Calculated properties

RPBE + transition-state theory with a kT/h prefactor run on germanium dangling bond back-bonded to three oxygen atoms near the interface of GeO2 with Ge(001), 3.7 Å into the amorphous GeO2 from interface 2, total charge 0, reaction: Ge• + H2O → Ge-OH + H (remark: one path at one site in one model; the released atom ends up bonded, not free; not checked against measurements) finished: log10 kr (s⁻¹, ZPE-corrected, T = 125 °C) = -5.7, log10 kr (s⁻¹, ZPE-corrected, T = 400 °C) = 2.1